DFT results

[r2SCAN+U] orthorhombic vanadium pentoxide (space group Pnnm): formation energy = -2.28 eV per atom [expt.: V2O5 (Pmmn): formation enthalpy -1558 kJ/mol (298 K)]